First-principles data

1. melt-quenched amorphous InGaZnO4 (quench rate 270 K/ps), In atom (neighbours O at 2.02, 2.08, 2.10, 2.27 and 2.35 Å; nearest metal In at 3.28 Å; 6.81 Å from the defect) at an O vacancy holding one H (charge 0; as H on metal; the missing O was bonded to 2 In and 1 Zn; nearest metals In at 1.8 Å, In at 2.0 Å, In at 2.6 Å, Ga at 3.2 Å and Ga at 3.3 Å): r2SCAN (remark: a learned potential made the glass; this form is never the stable one in HSE06) integrated s spin density within the atom's PAW sphere 0.002 electrons, α minus β p-electron population in the atom's PAW sphere 0.001 electrons, d contribution to the atomic spin moment inside the PAW sphere 0.000 electrons
2. a-Ga-Zn-O (cation ratio Ga:Zn = 5:1), O atom (of a hydroxyl; neighbours Ga at 1.96 Å (which has 5 O), Ga at 1.98 Å (5 O); H at 0.969 Å; 0.97 Å from the defect) at interstitial H (charge -1; as a hydroxyl; nearest metals Ga at 2.3 Å, Ga at 2.4 Å, Ga at 2.4 Å, Ga at 2.9 Å and Ga at 3.0 Å): HSE06 on r²SCAN geometries (remark: such values missed their lab check; a learned potential made the glass; metals trap two of the electrons, and in HSE06 such forms are almost never as stable as charge +1; the sign means little, as η is near 1) ¹⁷O quadrupolar coupling constant C_Q 6.50 MHz, EFG asymmetry parameter η 0.91
3. SOCl2(ads) on a-SiO2, OH site density 4.1 /nm², associative (non-dissociative) adsorption at 0.69 nm⁻²: RPBE-D3//r²SCAN+rVV10 (remark: the same calculation in r2SCAN+rVV10 missed its lab check; one small patch, and a learned potential made the glass; the surface is metastable, as it has a lower form) adsorption energy E_ads (negative = exothermic) -0.62 eV
4. combined attack of HF(aq) and H3O⁺(aq) that cleaves the Si–N bond in silicon nitride modeled as the cluster Si(NHSiH3)2(NH2)-NH2, reactants plus 3 explicit H2O, preformed etchant complex conc. 1 M, associative mechanism: PBE0-D3(BJ)/SMD//B3LYP-D4 (remark: this method missed its lab check; the change with temperature is unreliable; rough, as its top isn't a saddle; ωB97M-V's Si-N barriers are far below those from measured etch rates) lg(k/s⁻¹) per bond from Eyring theory at 80 °C and c(preassociated etchant) = 1 mol/L 6.7
5. wurtzite ZnO (space group P63mc), N on O's site, charge 0, Cs but nearly C3v symmetry: RPBE at r²SCAN's lattice ⟨d(N–Zn)⟩ over 4 Zn neighbors of the defect N 1.932 Å
6. bilayer PtSe2 (parallel, AbC BcA stacking), stacking listed bottom to top, anions in uppercase: rev-vdW-DF2 (remark: not checked against measurements) ω_shear (rigid layers) 11.4 cm-1, rigid-layer breathing mode frequency 26.3 cm-1
7. Nb/N co-doped o-HfO2 (nonpolar Pbcn, Nb on 3.12% of cation sites, N on 1.56% of anion sites), no applied stress, one SQS realization with cell contents Hf31NbO63N: HSE06 on r²SCAN+rVV10 geometries (remark: not checked against measurements) calculated E_gap (counting any defect levels) 4.90 eV
8. 3C-SiC (space group F-43m), point defect Cd_{Si}, 300 K, defect conc. 1E20/cm3, q = +1, 3 unpaired e⁻, relaxation-time approx., excl. free-carrier scattering: r²SCAN + T-matrix and Boltzmann transport (remark: this method missed its lab check on dopants that give free carriers; the defect's scattering is probably a little low; leaves out scattering by the defect's spin or reorientation; may not be converged in the phonon mesh) vibrational frequency below which modes carry 50% of the phonon heat flux 2.6 THz, phonon MFP at 50% thermal conductivity accumulation 600 nm
9. a-In-Ga-O (cation ratio In:Ga = 1:5), Ga atom (neighbours O at 1.91, 1.93, 2.00 and 2.10 Å; H at 1.57 Å; nearest metal Ga at 3.09 Å; 1.57 Å from the defect) at an O vacancy holding one H (charge -1; as H on metal; the missing O was bonded to 1 In and 2 Ga; nearest metals Ga at 1.9 Å, In at 2.0 Å, Ga at 2.4 Å, Ga at 3.4 Å and Ga at 3.6 Å): r2SCAN (remark: such values missed their lab check; a learned potential made the glass; metals trap two of the electrons, and in HSE06 such forms are almost never as stable as charge +1; the sign means little, as η is near 1) ⁷¹Ga quadrupole coupling constant (C_Q) -20.4 MHz, EFG asymmetry parameter η 0.92
10. bare TiN(100), ordered monolayer of the sulfonic acid C12H26O3S (R-SO3H → RSO3* + ½ H2, R = dodecyl), 3.2 molecules per nm², 2 per cell: BEEF-vdW on rev-vdW-DF2 geometries (remark: not checked against measurements) SAM formation energy per molecule vs the unfunctionalized surface and gas-phase precursor (negative if exothermic) -3.28 eV, work function of the surface without the monolayer 3.14 eV
11. RuAl (space group Pm-3m), freestanding 0.84-nm-thick (110)-oriented thin film, thickness 4 ML, temperature 300 K, current direction [1-10]: PBEsol on rescaled r²SCAN geometries (remark: not checked against measurements; functionals differ widely on its moments) ballistic electrical conductance per unit transverse length 9.08 G₀/nm, ballistic electrical conductance divided by cross-section area 0.836 ×10¹⁵ S/m², ballistic conductance per area normalized to the bulk value 0.610, conductivity relative to bulk at the same constant relaxation time 0.489
12. one H atom captured in an O vacancy in a-InGaZnO_x (In:Ga:Zn = 1:1:2), mean value over the sites: HISS (remark: a learned potential made the glass; not checked against measurements) energy of reaction per H for incorporation of H from H2 gas into the vacancy, q = 0 before and +1 after filling, EF at CBM (negative = exothermic) -0.03 eV, energy of reaction per H for incorporation of H from H2 gas into the vacancy, q = +2 before and +1 after filling, EF at CBM (negative = exothermic) -0.97 eV
13. Ga2O3 (amorphous), O atom (bonded to 4 Ga; 3.09 Å from the defect) at an O vacancy holding one H (charge -1; as H on metal; the missing O was bonded to 3 Ga; nearest metals Ga at 1.7 Å, Ga at 1.8 Å, Ga at 2.5 Å, Ga at 3.0 Å and Ga at 3.7 Å): r2SCAN (remark: such values missed their lab check; a learned potential made the glass; metals trap two of the electrons, and in HSE06 such forms are almost never as stable as charge +1) ¹⁷O quadrupolar coupling constant C_Q -3.21 MHz, EFG asymmetry parameter η 0.85
14. β-Si3N4(0001) covered with NH2 (6.0 nm⁻²) and NH (6.0 nm⁻²), band of the C-H stretch of CH2 bonded to C and N (the higher in wavenumber of 2 such; 2 modes per cell) at the reacting site after the step N-H* + Hf(NEtMe)4 → N-Hf(NEtMe)3* + HNEtMe, A_cell = 1.5 nm²: rev-vdW-DF2 (remark: such values missed their lab check in r2SCAN+rVV10; the product may have lower forms) intensity-weighted mean harmonic frequency 2964 cm-1
15. monoclinic P21/c phase of ZrO2 with 6.25 cat.% Sc, a compensating O-vacancy site fraction of 1.56% and an uncompensated one of 3.12%, no applied stress, one SQS realization with cell contents Zr30Sc2O61: HSE06 (remark: not checked against measurements) mean static k value at fixed strain 19.1, mean optical dielectric constant 4.93, ε_min^S (static, smallest principal value) 16.6, intermediate principal static dielectric constant (strain-clamped) 19.7, largest principal low-frequency dielectric constant, clamped (fixed strain) 21.1
16. reaction EtCpH* → (EtCp)* + H* on Ni/Si-terminated NiSi(111), EtCpH: 1-ethylcyclopentadiene: rev-vdW-DF2 (remark: this method missed its lab check) activation energy (Ea) relative to the adsorbed reactant state 0.67 eV, ETS − E(gas-phase reactant) -1.39 eV
17. LuZn2 (space group Imma), r²SCAN geometry, a < b < c setting: HSE06 G/A (ballistic) across (111) 0.553 ×10¹⁵ S/m²
18. the aqueous oxidation of the Ga-As bond of Ga(OH)2(H2O)-AsH2 (a cluster model of GaAs) by H2O2 with H3O⁺, 3 further explicit waters, etchant at 1 mol/L, its parts already together, multistep oxidation: ωB97M-V/C-PCM//B3LYP-D4 (remark: this method missed its lab check; the change with temperature is unreliable; B3LYP-D4 and ωB97M-V disagree, so the saddle may be misplaced; probably too high, as this functional overestimates saddles with a long O-O bond; the metal has fewer neighbors than in many solids, so may react far more easily than its film; the metal may hold too few waters; ωB97M-V's barriers on metals are below measured ones) lg(k/s⁻¹) per bond from Eyring theory at 80 °C and c(preassociated etchant) = 1 mol/L -6.9
19. splitting of a free FeH2(CO)4 molecule into neutral FeH(CO)4 and H fragments: r²SCAN-D4//ωB97X-D3(BJ) (remark: not checked against measurements) 0 K bond dissociation energy 2.76 eV
20. (111)-oriented rocksalt-TiN/fcc-Cu heterointerface with Ti termination on the TiN side, listed bottom to top, common cell with 9:13 surface unit cells, peak strain 0.8%, successive crystals' close-packed directions rotated 14°: r2SCAN (remark: an idealized interface) interlayer spacing (between the lower TiN and the upper Cu) 2.24 Å, min. interfacial d(N-Cu) (bottom TiN to top Cu) 3.33 Å, min. interfacial d(Ti-Cu) (bottom TiN to top Cu) 2.45 Å
21. hydroxylated monoclinic HfO2 (-111) facet with 2.3 terminal OH and 2.3 μ-OH groups per nm², C atom (in C10H24MoN3; bonded to 3 H and N; one of 2 alike) of the adsorbed product of the step O-H* + Mo(NtBu)2(NMe2)2 → O-Mo(NtBu)2(NMe2)* + HNMe2, surface coverage 0.76 nm⁻²: HSE06 ΔSCF on r²SCAN+rVV10 geometries (remark: not checked against measurements; the product may have lower forms) core-level C 1s binding-energy shift (relative to C bonded to 3 H and N in gaseous Mo(NtBu)2(NMe2)2) -0.74 eV
22. pair of neutral Pd and Xe atoms in vacuum, lowest-energy state found, ratio of the interatomic potential to the unscreened nuclear repulsion: scalar-relativistic r²SCAN (remark: not checked against measurements) φ(r = 1.4 Å) 0.00181, φ(r = 1.5 Å) 0.00124, φ(r = 1.6 Å) 0.000838, φ(r = 1.8 Å) 0.000350, φ(r = 2 Å) 0.000111, φ(r = 2.2 Å) 4.51e-06
23. monoclinic P21/c HfO2 doped with 6.25% Ce on the cation sites, +3% biaxial strain relative to the polar phase's (111) plane, lowest-energy orientation for this phase, one Hf30Ce2O64 SQS cell: PBEsol (remark: not checked against measurements) mean static k value at fixed strain 20.7, clamped static out-of-plane κ for a long axis about 55° and a 2-fold axis about 55° to the film normal, the normal lying in the obtuse angle 20.9, mean optical dielectric constant 5.26, ε_min^S (static, smallest principal value) 17.0, intermediate principal static dielectric constant (strain-clamped) 21.6, largest principal low-frequency dielectric constant, clamped (fixed strain) 23.4
24. Si DB (back bonds: 2 Ge, 1 Si) near the HfO2/SiO2/Si0.75Ge0.25(001) interface (Si0.75Ge0.25 pseudomorphic to Si), 0.6 Å into the Si0.75Ge0.25 from interface 4, the lower (001) face of Si0.75Ge0.25 against SiO2, total charge 0, reaction: Si-H + HF → Si-F + H2: HSE06 + transition-state theory with a kT/h prefactor (remark: one path at one site in one model; not checked against measurements) log10 of the ZPE-corrected forward rate constant in s⁻¹ at 125 °C -7.5, log10 of the ZPE-corrected forward rate constant in s⁻¹ at 400 °C 1.0
25. Si30C10O55H30 model of organosilicate glass (SiCOH) with a methyl-to-silicon ratio of 1:3, reaction Si-CH3 + HF → Si-F + CH4 of one molecule with one Si-CH3 bond, one bond chosen for a low TS, 1.84 Å long, coordination 3 O + 1 C at the attacked Si and 3 H + 1 Si at the leaving C, angles to the bond at that C 110°, 111°, 112°: PBE0-D3(BJ) on r²SCAN+rVV10 geometries (remark: the same calculation in r2SCAN+rVV10 missed its lab check on reaction energies; the glass is a bond-switching model) ΔEr (free gas + empty glass → reacted glass + free gaseous byproduct, < 0 if favorable) -1.48 eV
26. excess Sb atom dissolved in fluorosilicate glass (SiOF) at 7% F, net charge -1, Fermi energy at midgap, cell average over ground-state sites: r2SCAN (remark: not checked against measurements; the glass is a bond-switching model) solution energy relative to bulk Sb 4.87 eV, solution energy referenced to the isolated Sb atom 2.33 eV
27. PbTiO3 in its perovskite form, SG P4mm, σij = 0, pseudocubic a ≤ b ≤ c: PBEsol on r²SCAN+rVV10 geometries (remark: this method missed its lab check; functionals give different forms of the perovskite cell) a-axis high-frequency permittivity ε∞ 7.26, high-frequency relative permittivity ε∞ in the b direction 7.26, ε∞ (E ∥ c) 6.70
28. Si, O_{i}-Au_{Si} pair, charge -1, Cs symmetry, atom: the defect's O, with 2 Si as neighbours: r2SCAN largest eigenvalue of the on-site force-constant matrix (all other atoms held fixed) 57.5 eV/Å², second-largest eigenvalue of the single-atom Hessian (all other atoms frozen) 2.33 eV/Å², on-site force constant along the softest direction (all other atoms fixed) 1.31 eV/Å²
29. bond scission of adsorbed PFO that gives PF* and O* on molybdenum (110): harmonic transition-state theory on RPBE//rev-vdW-DF2 200 °C forward rate constant, log10(k/s⁻¹) 8.2, 300 °C forward rate constant, log10(k/s⁻¹) 9.0, 400 °C forward rate constant, log10(k/s⁻¹) 9.6, log₁₀(k_−1/s⁻¹), reverse step, per site with θ = 1 for each reacting adsorbate, T = 300 °C -4.1
30. hydroxylated monoclinic ZrO2(-111), with 4.5 bridging OH per nm², after replacing 0.8 OH per nm² by F, reaction OH(surface) + 1/2 F2(g) → F(surface) + 1/2 O2(g) + 1/2 H2(g), A = 1.33 nm² per surface cell: HSE06//r²SCAN+rVV10 (remark: not checked against measurements) average reaction energy from zero to this coverage -0.96 eV
31. a-Ga-Zn-O (cation ratio Ga:Zn = 1:2), O atom (bonded to 2 Ga and 2 Zn at 1.89 to 2.45 Å), no defects, quench #1: r²SCAN with semicore states (remark: such values missed their lab check; a learned potential made the glass) ¹⁷O quadrupolar coupling constant C_Q 4.31 MHz
32. amorphous Ta2O5 with 4.7×10¹⁴ OH/cm², dimethylbis(methylcyclopentadienyl)hafnium adsorbed, slab cell with a surface area of 1.27 nm²: transition-state theory on HSE06-D3(BJ)//r²SCAN+rVV10 (remark: not checked against measurements; one patch of a glass that a learned potential made; the slab has a lower form) molecular desorption activation energy from the local Arrhenius slope at 250 °C 1.56 eV, log10 of the rate coefficient for molecular desorption in s⁻¹ at 150 °C -0.2, log10 of the rate coefficient for molecular desorption in s⁻¹ at 250 °C 3.3, log10 of the rate coefficient for molecular desorption in s⁻¹ at 350 °C 5.7, log10 of the rate coefficient for molecular desorption in s⁻¹ at 450 °C 7.4